C5H4INO (P2_1/c) by r²SCAN+rVV10 -> energy above hull 331 meV/atom, cohesive energy 4.84 eV/atom, density 2.39 g/cm³, formation energy with spin-orbit coupling -0.090 eV/atom
C14H12BrNO (P-1) by r²SCAN+rVV10 shifted to the HSE06 gap -> refractive index at long wavelengths 1.85, electronic permittivity 3.43, refractive index at 589 nm 1.92, birefringence at long wavelengths 0.492, birefringence at 589 nm 0.570, Abbe number 13
Sc6C2O (Pnnm) by r²SCAN -> states at the Fermi level per eV per atom of its element (Sc 3d) 0.65, states at the Fermi level per eV per atom of its element (C 2p) 0.12, states at the Fermi level per eV per atom of its element (O 2p) 0.034
La3Mg2Pt2AuIn (Amm2) by r²SCAN -> states at Fermi level with spin-orbit coupling 0.71 per eV per atom
CaPt2Ge (Cmcm) by r²SCAN -> states at Fermi level with spin-orbit coupling 0.40 per eV per atom
ErMo2SbO9 (C2/c) by r²SCAN -> electron effective mass 2.70 electron masses
C14H14Cl2N2O4 (P-1) by r²SCAN+rVV10 shifted to the HSE06 gap -> refractive index at long wavelengths 1.70, electronic permittivity 2.89, refractive index at 589 nm 1.73, birefringence at long wavelengths 0.075, birefringence at 589 nm 0.086, Abbe number 35
Ba3Rh7Zn2 (R-3m) by r²SCAN -> states at the Fermi level per eV per atom of its element (Ba 5d) 0.17, states at the Fermi level per eV per atom of its element (Rh 4d) 1.18, states at the Fermi level per eV per atom of its element (Zn 3d) 0.024
Sc2Cu6Zn (P-3m1) by r²SCAN -> unscreened plasma energy of free electrons 4.76 eV, lowest plasmon 12.46 eV, plasmonic quality −ε1/ε2 at 633 nm 0.89, sunlight absorbed by an opaque piece 32 %, daylight through a 10 nm film 36 %, width of hyperbolic range 0.00 eV
MgAg5 (P-62m) by r²SCAN -> field gradient Vzz (Mg) -0.03 ×10²¹ V/m²
Ta4MoS10 (Cm) by r²SCAN+rVV10 -> bulk modulus 55 GPa
Ra2Fe(HP2O7)(P2O7) (P1) by r²SCAN+U shifted to the HSE06 gap -> onset of direct absorption at 1 per μm 4.09 eV, calculated onset above band gap 0.02 eV, onset of direct absorption at 10 per μm 4.25 eV, direct absorption at 589 nm 0.00 per μm, efficiency of an ideal solar cell 0.5 μm thick by direct absorption 0.0 %
YAu5 (F-43m) by r²SCAN -> wavelength (dip in reflectance) 610 nm, reflectance (dip in reflectance) 53 %
Li4MnPtO6 (C2) by r²SCAN+U -> electron density of states mass 1.9 m_e, effective density of conduction states at 300 K 6.4e+19 per cm³, distance to the next conduction band of its spin 0.22 eV, distance to the conduction bottom of the other spin 0.77 eV, hole mass 3.3 m_e, hole density of states mass 2.6 m_e
La2NiO3F2 (Cccm) by r²SCAN+U -> field gradient Vzz (La) 6.36 ×10²¹ V/m², field gradient's asymmetry (La) 0.79, quadrupole coupling size (La) 31.7 MHz, highest NQR line (La) 6.34 MHz, field gradient Vzz (Ni) 11.0 ×10²¹ V/m², field gradient's asymmetry (Ni) 0.02
LiYPtGe2 (I-4m2) by r²SCAN -> nearest neighbours (Ge–Ge) 2.44 Å, nearest neighbours (Li–Ge) 2.50 Å, nearest neighbours (Pt–Ge) 2.50 Å, nearest neighbours (Y–Ge) 3.12 Å